DFT results

Co1 Mo1 Nb2 (space group Fm-3m), point defect Zr_Nb, 1 in 16 by PBEsol → a 6.251 Å, ⟨dNN⟩ (dopant site, 8-fold coordination) 2.741 Å, relative change in volume per atom 0.576 %
Co2 Pd1 Pt1 (space group P4/mmm), (110) face, 5.6 Å film by HSE06 → computed band gap 0.0 eV
CoCuO3 (space group R-3) by PBEsol → cell volume per atom 9 Å³ per atom
ZrSeTe, neutral Te vacancy in a sheet, 48-atom cell by HSE06 → computed largest energy gap near the Fermi level 0.666 eV, computed ε(lowest unoccupied) − ε(highest occupied) 0.000 eV
As6 Mg4 Rh7 (space group Im-3m), point defect Zn_Mg, 1 in 8 by HSE06 → substitution energy 1.2 eV
La1 P1 Pd2 Sb1 (space group Cmme), point defect Ag_Pd (5-fold site), 1 in 12 by MACE-MPA-0 (machine-learned potential) → substitution energy 1.4 eV
Ge7 Nb10 (space group P-31m) by HSE12 → density of states within about 0.4 eV of the Fermi energy 0.384 states/eV per atom
La2 O5 Pd2 (space group P42/m), (101) face, 8.5 Å film by LAK (remark: doubtful: it includes the strain energy of another functional's geometry) → γ_surf 1.4 J m⁻²